Computed values

When the (0001) face of Mo2 O1 P2 (R-3m) (18.6 Å thick layer) is calculated with PET-MAD-S 1.6 (machine-learned potential), the surface energy per unit area is 0.94 J/m^2.

We ran MEAM (force field) on the (0001) surface of hcp Ni (P63/mmc) (8.2 Å film) and found that its surface energy per unit area is 1.60 J/m^2. In the lab, Ni (Fm-3m) shows a mean surface energy of 2.28 J/m² (solid-vapor surface).

We ran MS2 on the (110) surface of Pb2SSe (P4/mmm) (9.0 Å film) (remark: doubtful: it includes the strain energy of another functional's geometry) and found that its surface energy per unit area is 0.30 J/m^2.

We ran PET-OMAD-S (machine-learned potential) on the (11-20) face of Ga1 In1 P1 Sb1 (R3m) (4.3 Å thick layer) and found that its surface energy per unit area is 0.35 J/m^2.

We ran MACE-MPA-0 (machine-learned potential) on the (100) face of yttrium silver telluride YAgTe2 (P-421m) (3.5 Å thick layer) and found that its surface energy per unit area is 0.44 J/m^2.

When the (100) face of B2 Mg1 S6 Sr2 (C2/m) (4.8 Å thick layer) is calculated with DFT (PBEsol), the surface energy per unit area is 0.53 J/m^2.

When the (11-20) face of indium aluminum antimonide InAlSb2 (P3m1) (4.5 Å thick layer) is calculated with DFT (PBE), the surface energy per unit area is 0.34 J/m^2.

We ran PET-OMAD-S (machine-learned potential) on the (11-20) face of S (sulfur) (Pm-3m) (12.5 Å thick layer) and found that its surface energy per unit area is 0.28 J/m^2.